Simulation summary

YCuOS (#129); LDA (VWN); reciprocal of the direction-averaged inverse hole effective mass 0.721 m0
ordered Sn0.1Si0.9 (#82); DFT-PBEsol; reciprocal of the direction-averaged inverse hole effective mass 0.209 m0; VRH shear modulus G 56.02 GPa; VRH-averaged elastic modulus E 138.2 GPa; single-crystal elastic constant C11 151.4 GPa; single-crystal elastic constant C12 49.00 GPa
Mg3Zn2S4Te (#1); OFR2; reciprocal of the direction-averaged inverse hole effective mass 0.622 m0
Fr3HBrCl (#12); rMS-RPBEl (remark: doubtful); reciprocal of the direction-averaged inverse hole effective mass 8.722 m0
ordered Sr0.25Ca0.75S (#65); DFT-PBEsol; reciprocal of the direction-averaged inverse hole effective mass 0.477 m0; VRH shear modulus G 39.58 GPa; VRH-averaged elastic modulus E 97.12 GPa; Hill-averaged Poisson ratio 0.227; isotropic aggregate V_P 6.132 km/s; transverse acoustic velocity v_T in polycrystalline form 3.645 km/s
KAgZnS2 (#13); DFT-PBEsol (remark: doubtful: it relaxed to a cell whose proportions differ from the given one's by over 8%); reciprocal of the direction-averaged inverse hole effective mass 0.530 m0; VRH shear modulus G 5.25 GPa; VRH-averaged elastic modulus E 14.66 GPa; Hill-averaged Poisson ratio 0.395; isotropic aggregate V_P 2.789 km/s
Al4PAsSb2 (#115); DFT-PBEsol; reciprocal of the direction-averaged inverse hole effective mass 0.214 m0; VRH shear modulus G 34.56 GPa; VRH-averaged elastic modulus E 87.97 GPa; single-crystal elastic constant C11 118.2 GPa; single-crystal elastic constant C12 27.45 GPa
LiNbIrTl (#216); BEEF-vdW; reciprocal of the direction-averaged inverse hole effective mass 0.273 m0